Within DFT-PBE, a neutral Cu vacancy in Pt3CuAl4 (space group R3) (32-atom cell, from the pure elements) (remark: doubtful: it includes the strain energy of another functional's geometry) is found to have an E_form of 0.10 eV.
Within DFT (LDA), As3Br2Ca6Cl (space group P31m) (remark: doubtful: it includes the strain energy of another functional's geometry) is found to have a formation enthalpy of -1.68 eV atom⁻¹.
Within DFT-PBEsol, substitutional Te on the Br site in AuBr (space group Fddd) ((110)-oriented, in-plane biaxial strain of +2%, 1 of 16 sites doped) (remark: doubtful: it includes the strain energy of another functional's geometry) is found to have a substitution energy E_sub of 1.05 eV.
A neutral S vacancy in HfTiSSe3 (space group P3m1) (24-atom cell, from the pure elements) was studied in PBE+D3(BJ), where its E_form equals 4.18 eV.
marcasite FeTe2 (space group Pnnm) was studied in DFT-r2SCAN, where its calculated direct band gap equals 0.907 eV.
Within rev-vdW-DF2, a neutral Se-site vacancy (site 1 of 4) in Mo3S4Se4Ta (space group P3m1) (36-atom supercell, referenced to the pure elements) is found to have an E_form of 2.82 eV.
Within PET-OMat-S (machine-learned potential), the (111) face of CdZr3 (space group Pm-3m) (5.1 Å thick layer) is found to have a surface energy per unit area of 1.38 J/m^2.
Within DFT-PBE, the (100) face of ε-NTi2 (9.9 Å thick layer) is found to have a N(E) within ~0.2 eV of EF of 1.070 states/eV per atom.